Computed values

Formula  System  Functional  Remark  Result
the reaction AlH(CH3)2* → AlH(CH3)* + CH3* on Al/Ni-terminated NiAl(110) precovered with 3.2 PF3 per nm²  0.94 nm² cell  harmonic transition-state theory on RPBE//rev-vdW-DF2  -  log10 of the forward rate constant in s⁻¹ at 200 °C 7.9; log10 of the forward rate constant in s⁻¹ at 300 °C 8.8; log10 of the forward rate constant in s⁻¹ at 400 °C 9.4; log10 k$_b$ (s⁻¹ per site, unit coverages) at 300 °C 6.6; log10 of the unblocked reaction probability per gas-surface encounter at 300 °C (no blocking by the layer) -6.4
the reaction CHOH* → CH* + OH* on Rh(100)  -  harmonic transition-state theory on rev-vdW-DF2  this method missed its lab check on barriers  log10 of the forward rate constant in s⁻¹ at 200 °C 8.2; log10 of the forward rate constant in s⁻¹ at 300 °C 9.0; log10 of the forward rate constant in s⁻¹ at 400 °C 9.5; log10 k$_b$ (s⁻¹ per site, unit coverages) at 300 °C 0.5
reaction Ru(PhEt)(chd)* → Ru(chd)* + PhEt* on Ru(10-15) precovered with 5.9 CO per nm²  1.69 nm² cell, PhEt: ethylbenzene, chd: 1,3-cyclohexadiene  harmonic transition-state theory on r²SCAN+rVV10//rev-vdW-DF2  the same calculation in rev-vdW-DF2 missed its lab check on clean surfaces' barriers; a bond is so stretched that an adsorbate may be little more than its pieces; an adsorbate's ring lies on the surface, and has nearly left its metal; may be too fast, as any rise to the separated fragments isn't counted  log10 of the forward rate constant in s⁻¹ at 200 °C 11.6; log10 of the forward rate constant in s⁻¹ at 300 °C 11.8; log10 of the forward rate constant in s⁻¹ at 400 °C 12.0
the reaction Ni(CH2CHCH2)2* → Ni(CH2CHCH2)(CH2CHCH)* + H* on Ni/Si-terminated NiSi(111) precovered with 7.8 Ni per nm²  1.16 nm² cell  harmonic transition-state theory on r²SCAN+rVV10//rev-vdW-DF2  the same calculation in rev-vdW-DF2 missed its lab check on clean surfaces' barriers; an adsorbed state may be short-lived; the barrier may be far too high, as the path may not begin at the reactant's lowest pose; a lower path, on which other bonds change too, may exist; may be too fast, as any rise to the separated fragments isn't counted  log10 of the forward rate constant in s⁻¹ at 200 °C 1.6; log10 of the forward rate constant in s⁻¹ at 300 °C 3.5; log10 of the forward rate constant in s⁻¹ at 400 °C 4.8
reaction Ir(EtCp)(CO)2* → Ir(EtCp)(CO)* + CO* on Ir(111) precovered with 1.9 (EtCp) per nm²  surface cell area 1.61 nm²  harmonic transition-state theory on RPBE//rev-vdW-DF2  an adsorbate's ring lies on the surface, and has nearly left its metal; may be too fast, as any rise to the separated fragments isn't counted; the reactant is unbound in this method, so this means little  log10 of the forward rate constant in s⁻¹ at 200 °C 9.6; log10 of the forward rate constant in s⁻¹ at 300 °C 10.3; log10 of the forward rate constant in s⁻¹ at 400 °C 10.7
elementary step HI_ad → H_ad + I_ad on the Mo(110) surface in the presence of 2.9 coadsorbed (CH$_3$)$_3$CN per nm²  surface cell area 1.75 nm²  harmonic transition-state theory on RPBE//rev-vdW-DF2  the saddle is mainly another motion than the bond's breaking; the reactant is unbound in this method, so this means little  log10 of the forward rate constant in s⁻¹ at 200 °C 11.8; log10 of the forward rate constant in s⁻¹ at 300 °C 11.9; log10 of the forward rate constant in s⁻¹ at 400 °C 12.0
surface reaction cyclo[CH(O)CHCHCHCH](ads) → Cp(ads) + O(ads) on Pt(111)  -  harmonic transition-state theory on rev-vdW-DF2  this method missed its lab check on barriers  log10 of the forward rate constant in s⁻¹ at 200 °C 2.4; log10 of the forward rate constant in s⁻¹ at 300 °C 4.3; log10 of the forward rate constant in s⁻¹ at 400 °C 5.7; log10 k$_b$ (s⁻¹ per site, unit coverages) at 300 °C 2.1
Ta(CH$_3$OH)(CH$_3$O)$_4$(NH$_2$)* dissociation into Ta(CH$_3$O)$_4$(NH$_2$)* + CH$_3$OH* on the nitrogen-terminated (10$\bar{1}$1) surface of ε-TaN  -  harmonic transition-state theory on RPBE//rev-vdW-DF2  -  log10 of the forward rate constant in s⁻¹ at 200 °C 8.6; log10 of the forward rate constant in s⁻¹ at 300 °C 9.2; log10 of the forward rate constant in s⁻¹ at 400 °C 9.7
the reaction Ti(CH3C(CH3)O)* → Ti* + CH3C(CH3)O* on Si/Ti-terminated C54-TiSi2(131) (axes a < b < c)  -  harmonic transition-state theory on rev-vdW-DF2  this method missed its lab check on barriers  log10 of the forward rate constant in s⁻¹ at 200 °C -1.5; log10 of the forward rate constant in s⁻¹ at 300 °C 1.0; log10 of the forward rate constant in s⁻¹ at 400 °C 2.7; log10 k$_b$ (s⁻¹ per site, unit coverages) at 300 °C 7.6
surface reaction HCO(a) → CH(a) + O(a) on the Si termination of Mo$_3$Si(110) in the presence of 17.7 preadsorbed Si atoms per nm²  surface cell area 1.35 nm²  harmonic transition-state theory on optB88-vdW//rev-vdW-DF2  the same calculation in rev-vdW-DF2 missed its lab check on clean surfaces' barriers; the surface itself rearranges; the search may have missed a lower arrangement of the layer  log10 of the forward rate constant in s⁻¹ at 200 °C 9.4; log10 of the forward rate constant in s⁻¹ at 300 °C 10.0; log10 of the forward rate constant in s⁻¹ at 400 °C 10.5
the reaction Co(acac)3* → Co(acac)2* + acac* on Co/Si-terminated CoSi2(110)  acac: acetylacetonate  harmonic transition-state theory on r²SCAN+rVV10//rev-vdW-DF2  the same calculation in rev-vdW-DF2 missed its lab check on barriers; DFT didn't follow the whole path  log10 of the forward rate constant in s⁻¹ at 200 °C 7.8; log10 of the forward rate constant in s⁻¹ at 300 °C 8.9; log10 of the forward rate constant in s⁻¹ at 400 °C 9.7; log10 k$_b$ (s⁻¹ per site, unit coverages) at 300 °C -8.9; log10 of the probability of reaction per surface impingement from the gas at 300 °C 0.0
splitting of SiFN(CH$_3$)$_2$* into N(CH$_3$)$_2$* and SiF* on the silicon-terminated (021) face of ZrSi$_2$ (c the shortest axis, b the longest)  -  harmonic transition-state theory on RPBE//rev-vdW-DF2  -  log10 of the forward rate constant in s⁻¹ at 200 °C 5.9; log10 of the forward rate constant in s⁻¹ at 300 °C 7.1; log10 of the forward rate constant in s⁻¹ at 400 °C 7.9; log10 k$_b$ (s⁻¹ per site, unit coverages) at 300 °C 3.2
elementary step CH3CNC(CH2)CH2* → CH3CNC(CH)CH2* + H* on the Al/Cu-terminated θ-CuAl2(101) surface  -  harmonic transition-state theory on optB88-vdW//rev-vdW-DF2  the same calculation in rev-vdW-DF2 missed its lab check on barriers; the surface itself rearranges  log10 of the forward rate constant in s⁻¹ at 200 °C -2.4; log10 of the forward rate constant in s⁻¹ at 300 °C 0.3; log10 of the forward rate constant in s⁻¹ at 400 °C 2.2; log10 k$_b$ (s⁻¹ per site, unit coverages) at 300 °C 4.9
1-dimethylamino-2-propoxide (dmap*) + H$_2$O$_2$* → 1-dimethylamino-2-propanol (Hdmap*) + OOH* on Cu(111)  Hdmap: 1-dimethylamino-2-propanol, dmap: 1-dimethylamino-2-propoxide  harmonic transition-state theory on rev-vdW-DF2  this method missed its lab check on barriers  log10 of the site-normalized forward rate constant in s⁻¹ at unit coverages, 200 °C 10.8; log10 of the site-normalized forward rate constant in s⁻¹ at unit coverages, 300 °C 11.2; log10 of the site-normalized forward rate constant in s⁻¹ at unit coverages, 400 °C 11.5; log10 k$_b$ (s⁻¹ per site, unit coverages) at 300 °C 13.1
Cl loss from adsorbed Si$_2$Cl$_6$ to give SiCl$_2$SiCl$_3$* and Cl* on the Co/Si termination of CoSi(100) after preadsorption of 3.4 CO/nm²  surface cell area 1.17 nm²  harmonic transition-state theory on rev-vdW-DF2  this method missed its lab check on clean surfaces' barriers; may be too fast, as any rise to the separated fragments isn't counted  log10 of the forward rate constant in s⁻¹ at 200 °C 11.6; log10 of the forward rate constant in s⁻¹ at 300 °C 11.8; log10 of the forward rate constant in s⁻¹ at 400 °C 11.9
the reaction TiCl4* → TiCl3* + Cl* on Al-terminated Al3Ti(110) precovered with 5.7 C2H5 per nm²  1.4 nm² cell  harmonic transition-state theory on rev-vdW-DF2  this method missed its lab check on clean surfaces' barriers; the program warned about an electronic state; the layer rearranges into a higher form than its reference, and a lower one may exist; only an estimate, as no saddle converged; may be too fast, as any rise to the separated fragments isn't counted  log10 of the forward rate constant in s⁻¹ at 200 °C -1.3; log10 of the forward rate constant in s⁻¹ at 300 °C 1.2; log10 of the forward rate constant in s⁻¹ at 400 °C 3.0; log10 of the unblocked reaction probability per gas-surface encounter at 300 °C (no blocking by the layer) -11.7
loss of one H atom from adsorbed CHCCH to the Al/Ru-terminated RuAl(110) surface, leaving CHCC* and H*  -  harmonic transition-state theory on rev-vdW-DF2  this method missed its lab check on barriers  log10 of the forward rate constant in s⁻¹ at 200 °C 8.1; log10 of the forward rate constant in s⁻¹ at 300 °C 9.0; log10 of the forward rate constant in s⁻¹ at 400 °C 9.7; log10 k$_b$ (s⁻¹ per site, unit coverages) at 300 °C 5.7
the reaction SiHCl3* → SiHCl2* + Cl* on Ru/Si-terminated CsCl-type RuSi(110) precovered with 12.3 O per nm²  0.97 nm² cell  harmonic transition-state theory on optB88-vdW//rev-vdW-DF2  the same calculation in rev-vdW-DF2 missed its lab check on clean surfaces' barriers; the surface itself rearranges; the layer rearranges into a lower form than its reference; the layer has a lower arrangement that the search missed; the barrier may be too high, as the path starts above the reactants' lowest state; counts from the reactant's rearranged layer; the top may be too high, as its layer is in a higher form than the reactant's; the search may have missed a lower arrangement of the layer; may include a further rebuilding of the surface  log10 of the forward rate constant in s⁻¹ at 200 °C -20.0; log10 of the forward rate constant in s⁻¹ at 300 °C -14.4; log10 of the forward rate constant in s⁻¹ at 400 °C -10.5
loss of one H atom from adsorbed SiH$_3$N(CH$_3$)$_2$ to the Si/Ti-terminated Ti$_5$Si$_3$(0001) surface, leaving SiH$_2$N(CH$_3$)$_2$* and H*  -  harmonic transition-state theory on r²SCAN+rVV10//rev-vdW-DF2  the same calculation in rev-vdW-DF2 missed its lab check on barriers; run without spin, with rev-vdW-DF2's change with spin added; the program warned about an electronic state; it probably has a faster way to split  log10 of the forward rate constant in s⁻¹ at 200 °C 9.8; log10 of the forward rate constant in s⁻¹ at 300 °C 10.4; log10 of the forward rate constant in s⁻¹ at 400 °C 10.9; log10 k$_b$ (s⁻¹ per site, unit coverages) at 300 °C -1.0; log10 of the probability of reaction per surface impingement from the gas at 300 °C 0.0
*Al(CH$_2$CHCH$_2$)Cl → *AlCl + *CH$_2$CHCH$_2$ on the Al-terminated (10$\bar{1}$1) facet of Ni$_2$Al$_3$  -  harmonic transition-state theory on r²SCAN+rVV10//rev-vdW-DF2  the same calculation in rev-vdW-DF2 missed its lab check on barriers  log10 of the forward rate constant in s⁻¹ at 200 °C 4.7; log10 of the forward rate constant in s⁻¹ at 300 °C 6.4; log10 of the forward rate constant in s⁻¹ at 400 °C 7.5; log10 k$_b$ (s⁻¹ per site, unit coverages) at 300 °C 3.7
Cl loss from adsorbed AlCl3 to give AlCl2* and Cl* on Al/Ir-terminated IrAl(110) with 3.9 atoms/nm² of predeposited Al  supercell area of 1.02 nm²  harmonic transition-state theory on rev-vdW-DF2  this method missed its lab check on clean surfaces' barriers; it may split as it lands; may be too fast, as any rise to the separated fragments isn't counted  log10 of the forward rate constant in s⁻¹ at 200 °C 6.0; log10 of the forward rate constant in s⁻¹ at 300 °C 7.2; log10 of the forward rate constant in s⁻¹ at 400 °C 8.0
SiH$_2$Cl$_2$* → SiH$_2$Cl* + Cl* over Si-terminated tetragonal WSi$_2$(112) in the presence of 4.0 N(CH$_3$)$_2$ per nm²  surface cell area 1.24 nm²  harmonic transition-state theory on rev-vdW-DF2  this method missed its lab check on clean surfaces' barriers; the barrier may be too high, as the path starts above the reactants' lowest state  log10 of the forward rate constant in s⁻¹ at 200 °C 0.6; log10 of the forward rate constant in s⁻¹ at 300 °C 2.5; log10 of the forward rate constant in s⁻¹ at 400 °C 3.8; log10 k$_b$ (s⁻¹ per site, unit coverages) at 300 °C -3.0; log10 of the unblocked reaction probability per gas-surface encounter at 300 °C (no blocking by the layer) -11.0
reaction AlH3(N(CH3)3)* → AlH3* + N(CH3)3* on Al-terminated Al3Ta(110) precovered with 17.2 Al per nm²  surface cell area 1.4 nm²  harmonic transition-state theory on optB88-vdW//rev-vdW-DF2  the same calculation in rev-vdW-DF2 missed its lab check on clean surfaces' barriers; may be too fast, as any rise to the separated fragments isn't counted  log10 of the forward rate constant in s⁻¹ at 200 °C 5.8; log10 of the forward rate constant in s⁻¹ at 300 °C 7.1; log10 of the forward rate constant in s⁻¹ at 400 °C 8.0; log10 of the probability of reaction per surface impingement from the gas at 300 °C -4.5
the reaction CoCl2* → CoCl* + Cl* on Al/Co-terminated CoAl(110) precovered with 6.6 CH3 per nm²  0.91 nm² cell  harmonic transition-state theory on optB88-vdW//rev-vdW-DF2  the same calculation in rev-vdW-DF2 missed its lab check on clean surfaces' barriers; the layer rearranges into a higher form than its reference, and a lower one may exist  log10 of the forward rate constant in s⁻¹ at 200 °C 6.1; log10 of the forward rate constant in s⁻¹ at 300 °C 7.2; log10 of the forward rate constant in s⁻¹ at 400 °C 8.0
TaCl$_5$* + H* → TaCl$_4$* + HCl* on TaSi$_2$(10$\bar{1}$2) (Si termination, precovered with 13.8 H per nm²)  surface cell area 1.53 nm²  harmonic transition-state theory on optB88-vdW//rev-vdW-DF2  the same calculation in rev-vdW-DF2 missed its lab check on clean surfaces' barriers; the surface itself rearranges; the layer rearranges into a higher form than its reference, and a lower one may exist; the barrier may be too low, as DFT didn't follow the whole path; DFT didn't follow the whole path; may be too fast, as any rise to the separated fragments isn't counted  log10 of the site-normalized forward rate constant in s⁻¹ at unit coverages, 200 °C -7.2; log10 of the site-normalized forward rate constant in s⁻¹ at unit coverages, 300 °C -3.6; log10 of the site-normalized forward rate constant in s⁻¹ at unit coverages, 400 °C -1.1